Ag2CdSiSe4 in #121, Cd monovacancy by r2SCAN+rVV10 with HSE06 band edges (remark: further charges may be stable) → number of unpaired electrons in the 0 charge state 0.00, number of unpaired electrons in the -1 charge state 1, number of unpaired electrons in the -2 charge state 0.00
SiO2 in C2221, interstitial Cu by r2SCAN with HSE06 band edges → number of unpaired electrons in the +2 charge state 1, number of unpaired electrons in the +1 charge state 0.00, number of unpaired electrons in the 0 charge state 1, number of unpaired electrons in the -1 charge state 0.00
beta-lithium phosphate in #31, S on the O site, 4b position, fractional coordinates 0.21, 0.69, 0.4 by r2SCAN with HSE06 band edges → number of unpaired electrons in the +2 charge state 2, number of unpaired electrons in the +1 charge state 1, number of unpaired electrons in the 0 charge state 0.00, number of unpaired electrons in the -2 charge state 0.00
BeZnSn2As4 in #82, Zn monovacancy by r2SCAN with HSE06 band edges (remark: further charges may be stable) → number of unpaired electrons in the +2 charge state 0.00, number of unpaired electrons in the +1 charge state 1, number of unpaired electrons in the 0 charge state 0.00, number of unpaired electrons in the -2 charge state 0.00
α-quartz-type gallium arsenate, O self-interstitial by r2SCAN with HSE06 band edges (remark: further charges may be stable) → number of unpaired electrons in the +3 charge state 1, number of unpaired electrons in the +2 charge state 2, number of unpaired electrons in the 0 charge state 0.00, number of unpaired electrons in the -1 charge state 1, number of unpaired electrons in the -2 charge state 0.00
Ca2HfZrO6 in #14, O monovacancy, 4e Wyckoff site, (x, y, z) = (0.35, 0.04, 0.25) by r2SCAN with HSE06 band edges (remark: further charges may be stable) → number of unpaired electrons in the +2 charge state 0.00, number of unpaired electrons in the +1 charge state 1, number of unpaired electrons in the 0 charge state 0.00
ekanite (Ca2ThSi8O20), Ca monovacancy by r2SCAN with HSE06 band edges (remark: further charges may be stable) → number of unpaired electrons in the -1 charge state 1, number of unpaired electrons in the -2 charge state 0.00
BiScO4 in #65, O self-interstitial by r2SCAN with HSE06 band edges → number of unpaired electrons in the +2 charge state 0.00, number of unpaired electrons in the +1 charge state 1, number of unpaired electrons in the 0 charge state 0.00
BaSi4O9 in #188, C on the O site, Wyckoff site 6k, x = 0.4, y = 0.26, z = 0.25 by r2SCAN with HSE06 band edges (remark: further charges may be stable) → number of unpaired electrons in the +4 charge state 0.00, number of unpaired electrons in the +3 charge state 1, number of unpaired electrons in the +2 charge state 0.00, number of unpaired electrons in the 0 charge state 2, number of unpaired electrons in the -1 charge state 1, number of unpaired electrons in the -2 charge state 0.00
ScVTe2O8 in #14, O monovacancy, 4e Wyckoff site, (x, y, z) = (0.24, 0.57, 0.86) by r2SCAN+rVV10 with HSE06 band edges → number of unpaired electrons in the +2 charge state 0.00, number of unpaired electrons in the +1 charge state 1
Ba2SrWO6 in C2/m, Ba on Sr's site by r2SCAN with HSE06 band edges (remark: further charges may be stable) → number of unpaired electrons in the +2 charge state 0.00, number of unpaired electrons in the +1 charge state 1, number of unpaired electrons in the 0 charge state 0.00
Li2SnSe3 in #9, F on the Se site, 4a (0.29, 0.42, 0.9) by r2SCAN+rVV10 with HSE06 band edges → number of unpaired electrons in the +1 charge state 0.00, number of unpaired electrons in the 0 charge state 1, number of unpaired electrons in the -1 charge state 0.00